Formula, Case, Method, Remark, d_min(N_ads-W_surf) [Å]
"SiH(NMe2)3 adsorbed on W(110), with half a layer of O in threefold hollows (2×1)", "coverage 0.88 per nm², intact", vdW-DF2, "at best metastable, as a reacted form is lower in r2SCAN+rVV10", 2.38